Simulation summary

## Cd3BeS3Te (space group #160)
HSE06 results
enthalpy of formation: -0.72 eV per atom

## KAgSe (space group #63)
r2SCAN+SOC results
enthalpy of formation: -0.79 eV per atom

## Sc4CuRuAg4 (space group #65)
N12 results
enthalpy of formation: -0.27 eV per atom

## ordered Ga0.8In0.2N (space group #71)
PBEsol results
enthalpy of formation: -0.04 eV per atom

## Hf2Si (space group #194)
vdW-DF3-opt2 results
enthalpy of formation: -0.48 eV per atom
experiment: Hf2Si (I4/mcm): formation enthalpy -190 kJ/mol (298 K)

## ordered In0.5Ga0.25Al0.25As (space group #82)
r²SCAN results
enthalpy of formation: -0.46 eV per atom

## Au2InSnSb2 (space group #160)
optB88-vdW results
enthalpy of formation: -0.04 eV per atom

## KBiSe2 (space group #160)
PBEsol results
enthalpy of formation: -0.78 eV per atom